Simulation summary

In2SSe2 (space group R3m, rhombohedral) / rVV10 / ΔE_f -0.51 eV atom⁻¹
rock-salt NpSb / MS-PBEl / ΔE_f 0.07 eV atom⁻¹
PdTe (space group Fm-3m) / DFT-HSE06 / ΔE_f -0.39 eV atom⁻¹ [experiment: PdTe (kotulskite, P63/mmc): formation enthalpy -37.7 kJ/mol (298.15 K)]
silver aluminum selenide AgAlSe2 (space group R3m, rhombohedral) / vdW-DF-cx / ΔE_f -0.40 eV atom⁻¹